Simulation summary

| compound | symmetry | system | theory | electron effective mass [m_0] |
|---|---|---|---|---|
| LaYSc₂O₆ | I4̄2m | +1.5% equibiaxial strain in (110) | GGA-PBEsol | 1.01 |
| Sc₃BN₄ | Pm | - | r2SCAN meta-GGA | 0.89 |